We ran r²SCAN+rVV10, for the best-conducting or the mean polarisation on SrPt2Al2 intermetallic [P4/nmm] (remark: above a zero of ε1 at 4.90 eV that is too damped to count) and found that its energy of the lowest plasmon for the best-conducting or the mean polarisation is 12.17 eV.

We ran r²SCAN, for the best-conducting or the mean polarisation on Li9Hg intermetallic [R-3m] and found that its energy of the lowest plasmon for the best-conducting or the mean polarisation is 7.35 eV.

When Mg2TiNiH6 (magnesium titanium nickel hydride) [P4/mmm] is calculated with r²SCAN+rVV10, for the best-conducting or the mean polarisation, the energy of the lowest plasmon for the best-conducting or the mean polarisation is 17.73 eV.

When ZrGeTe [P4/nmm] is calculated with r²SCAN+D4, for the best-conducting or the mean polarisation, the energy of the lowest plasmon for the best-conducting or the mean polarisation is 17.83 eV.

When AcAu2 intermetallic [P6/mmm] is calculated with r²SCAN, for the best-conducting or the mean polarisation, the energy of the lowest plasmon for the best-conducting or the mean polarisation is 3.03 eV.

We ran PBEsol, for the best-conducting or the mean polarisation on SrPd2Ga intermetallic [R-3m] (wavelength: 800, thickness: 10) (remark: above a zero of ε1 at 6.43 eV that is too damped to count) and found that its energy of the lowest plasmon for the best-conducting or the mean polarisation is 10.11 eV.

We ran PBEsol, for the best-conducting or the mean polarisation on Zr6ReSb2 (zirconium rhenium antimonide) [P-62m] (wavelength: 633, thickness: 10) (remark: above a zero of ε1 at 0.63 eV that is too damped to count) and found that its energy of the lowest plasmon for the best-conducting or the mean polarisation is 17.55 eV.

When Y2In intermetallic [P63/mmc] (wavelength: 633, thickness: 10) is calculated with r²SCAN, for the best-conducting or the mean polarisation, the energy of the lowest plasmon for the best-conducting or the mean polarisation is 12.77 eV.

When CaMgZn4 intermetallic [F-43m] is calculated with r²SCAN, for the best-conducting or the mean polarisation, the energy of the lowest plasmon for the best-conducting or the mean polarisation is 11.44 eV.

We ran r²SCAN, for the best-conducting or the mean polarisation on Zr5Ag4 [I4/mmm] (remark: above a zero of ε1 at 1.25 eV that is too damped to count) and found that its energy of the lowest plasmon for the best-conducting or the mean polarisation is 13.45 eV.

When CrB-type ZrPt (wavelength: 633, thickness: 10) is calculated with PBEsol, for the best-conducting or the mean polarisation (remark: above a zero of ε1 at 3.09 eV that is too damped to count), the energy of the lowest plasmon for the best-conducting or the mean polarisation is 13.48 eV.

We ran r²SCAN+rVV10, for the best-conducting or the mean polarisation on In2Te [I4/mmm] and found that its energy of the lowest plasmon for the best-conducting or the mean polarisation is 12.93 eV.

We ran r²SCAN, for the best-conducting or the mean polarisation on Li6Cu8Cd15 [R-3m] (wavelength: 633, thickness: 10) (remark: above a zero of ε1 at 2.72 eV that is too damped to count) and found that its energy of the lowest plasmon for the best-conducting or the mean polarisation is 8.85 eV.

When Th2RuI2 (thorium ruthenium iodide) [P-3m1] is calculated with r²SCAN, for the best-conducting or the mean polarisation, the energy of the lowest plasmon for the best-conducting or the mean polarisation is 14.80 eV.

We ran r²SCAN+rVV10, for the best-conducting or the mean polarisation on Zr3Te2 (zirconium telluride) [I4/mmm] (remark: above a zero of ε1 at 0.73 eV that is too damped to count) and found that its energy of the lowest plasmon for the best-conducting or the mean polarisation is 17.49 eV.

When Cu3MgS8 (copper magnesium sulfide) [P21] (wavelength: 633, thickness: 10) is calculated with r²SCAN, for the best-conducting or the mean polarisation, the energy of the lowest plasmon for the best-conducting or the mean polarisation is 1.74 eV.